formula  symmetry  case  theory  remark  result  observed
orthorhombic BaPr2NiO5  Immm, no. 71  -  r2SCAN+U  -  formation energy -2.96 eV/atom  -
tetragonal Cd3BeS4  I-42m, no. 121  -  DFT (r2SCAN)  -  V/N 22.1 Å3/atom  -
hexagonal Th5CoSb3  P63/mcm, no. 193  (0001) slab  r2SCAN+rVV10  -  work function Φ 3.32 eV  -
chalcopyrite AGSe  -  -  hybrid DFT (HSE06)  -  calculated smallest valence-to-conduction band separation at the same k-point 1.43 eV  band gap = 1.8 eV (chalcopyrite, 298 K, direct)
monoclinic InAl2P3  Cc, no. 9  -  ensemble Monte Carlo (on r2SCAN's valleys corrected by HSE06)  -  drop in electron drift velocity from its peak to its value at twice the peak field at 600 K 12 %; maximum electron drift velocity (T = 600 K) 0.842 10⁷ cm/s; applied field at 600 K needed to bring electrons to 90% of their highest drift velocity 92 kV/cm; longitudinal electron mobility (∥ E, Monte Carlo, 600 K) 140 cm² V⁻¹ s⁻¹; average energy per electron at 600 K in an electric field of 100 kV/cm 0.187 eV; average electron transit velocity for the first 50 nm traveled in a 100 kV/cm field at 600 K 0.80 10⁷ cm/s  -
MgCd4O5  P3m1  -  hybrid DFT (HSE06)  -  lattice contribution to the a-axis thermal conductivity at 300 K (HSE06 + BTE) 13.37 W/(m K); κ_lat along the b axis at 300 K from the phonon Boltzmann equation in HSE06 13.37 W/(m K); phonon thermal conductivity along c at 300 K from Boltzmann transport calculations with the HSE06 hybrid functional 6.50 W/(m K); HSE06 BTE mean free path Λ50 at 50% thermal conductivity accumulation at 300 K 32.7 nm; Tr(κL)/3 of the isotope-pure crystal at 300 K from the phonon Boltzmann equation with HSE06 11.60 W/(m K); four-phonon scattering fraction for heat-carrying phonons at 300 K (BTE, HSE06) 14.1 %  -
MgCdTe2  P-4m2  -  strained cells' stresses (r2SCAN)  -  longitudinal modulus M passed to AMSET 57 GPa  -
garnet-type Sr3Sc2Ge3O12  -  (100) slab  DFT (r2SCAN)  may be polar  γ_surf 1.56 J m⁻²  -
FeCrTeO6  P42nm  -  Boltzmann equation in r2SCAN+U  -  κC/(κP + κC) at T = 300 K (r2SCAN+U phonon BTE) 1.35 %; mean fractional linewidth ⟨Γ/ω⟩ at T = 300 K from the r2SCAN+U phonon Boltzmann equation 0.84 %  -
FeCo6  C2/m  -  r2SCAN+DMFT at 600 K with a fixed double counting, paramagnetic, from the conductivity under 0.5 eV  -  plasma energy from the DMFT conductivity integrated up to 0.5 eV 5.83 eV  -
orthorhombic Hf3WN6  Cmc21, no. 36  -  DFT (r2SCAN)  -  formation energy -1.45 eV/atom  -
orthorhombic Te2SeO7  Pmn21, no. 31  -  HSE06+D3  -  calculated electronic band gap 4.60 eV  -